Simulation summary

Formula, Space group, Method, V/N [Å3/atom]
Ca₃N₃Nb, Cmcm, DFT (PBEsol), 16.7